Computed values

We ran r2SCAN on PbHgO2F2 (Fdd2) and found that its formation energy per atom is -1.30 eV/atom.